[MACE-MPA-0+D3(BJ) (machine-learned potential)] trigonal Se (space group P3221), substitutional antimony, 1 in 27 (remark: doubtful: it relaxed to a cell whose proportions differ from the given one's by over 8%): substitutional energy = -0.4 eV
[SevenNet-l3i5+D3(BJ) (machine-learned potential)] Sb2STe2 (space group R3m), Br substituting for S, 1 in 7: substitutional energy = -0.5 eV
[MACE-MPA-0 (machine-learned potential)] GaZn2CuS4 (space group I-42m), aluminum substituting for zinc, 1 in 8: substitutional energy = -0.3 eV
[PET-OMAD-S (machine-learned potential)] AlAu2Mg (space group P63/mmc), tin substituting for aluminum, 1 in 8: substitutional energy = 0.8 eV
[DFT-LDA] FeOCl-type TiNI, selenium substituting for iodine, 1 in 8 (remark: doubtful: it includes the strain energy of another functional's geometry): substitutional energy = 1.4 eV
[SevenNet-l3i5 (machine-learned potential)] In2GaP3 (space group I-4m2), O substituting for P (next to 4 In), 1 in 15: substitutional energy = -1.4 eV
[MACE-MPA-0 (machine-learned potential)] AlLaCaO4 (space group I4mm), zinc substituting for aluminum, 1 in 5: substitutional energy = 5.3 eV
[DFT (PBEsol)] GeSi2 (space group P1), Sn substituting for Si (site 2 of 8), 1 in 16 (remark: doubtful: it includes the strain energy of another functional's geometry): substitutional energy = 0.5 eV
[PET-MAD-S 1.6 (machine-learned potential)] ZrSiS (space group P4/nmm), selenium substituting for sulfur, 1 in 8: substitutional energy = 0.6 eV
[PET-OMAD-S (machine-learned potential)] SiGe (space group P1), aluminum substituting for silicon (site 3 of 6), 1 in 12: substitutional energy = 0.4 eV
[DFT (PBEsol)] ZrHfSi2O8 (space group I-4), gallium substituting for silicon (site 1 of 2), 1 in 4 (remark: doubtful: it includes the strain energy of another functional's geometry): substitutional energy = 4.7 eV
[DFT (PBE)] PtIr3 (space group Cmmm), zinc substituting for platinum, 1 in 8: substitutional energy = -0.6 eV
[r2SCAN meta-GGA] ZnCd2MgO4 (space group P3m1), antimony substituting for magnesium, 1 in 4 (remark: doubtful: it includes the strain energy of another functional's geometry): substitutional energy = 4.2 eV
[DFT (PBE)] CSi7 (space group R3m), hydrogen substituting for carbon, 1 in 4 (remark: doubtful: it includes the strain energy of another functional's geometry): substitutional energy = -1.4 eV
[PET-OMat-S (machine-learned potential)] AlInPAs (space group R3m), zinc substituting for indium, 1 in 7: substitutional energy = 0.0 eV
[SevenNet-l3i5 (machine-learned potential)] MgGeN2 (space group R-3m), oxygen substituting for nitrogen, 1 in 14: substitutional energy = -2.5 eV
[DFT (PBEsol)] Cu3Ge (space group P-6m2), aluminum substituting for germanium, 1 in 9: substitutional energy = -0.7 eV
[PBE+D3(BJ)] Si5C2Ge3 (space group C2), bismuth substituting for germanium (site 1 of 2), 1 in 9 (remark: doubtful: it includes the strain energy of another functional's geometry): substitutional energy = 2.1 eV
[DFT (PBE)] HfSiC2 (space group R3m), Ga substituting for Si, 1 in 7 (remark: doubtful: it includes the strain energy of another functional's geometry): substitutional energy = 1.5 eV
[DFT (PBEsol)] antiperovskite MgCNi3, sulfur substituting for carbon, 1 in 8: substitutional energy = -0.6 eV
[DFT (PBE)] rock-salt NaF (space group Fm-3m), lithium substituting for sodium, 1 in 16 (remark: doubtful: it includes the strain energy of another functional's geometry): substitutional energy = -0.2 eV
[SCAN] Al4CuPt (space group P4/mmm), cadmium substituting for copper, 1 in 4 (remark: doubtful: it includes the strain energy of another functional's geometry): substitutional energy = 1.1 eV
[vdW-DF-C09] GaAg2Li (space group Fm-3m), cadmium substituting for silver, 1 in 16 (remark: doubtful: it includes the strain energy of another functional's geometry): substitutional energy = 0.1 eV
[MACE-MPA-0 (machine-learned potential)] AlIn3O6 (space group R3), cadmium substituting for indium (site 3 of 3), 1 in 12: substitutional energy = 1.6 eV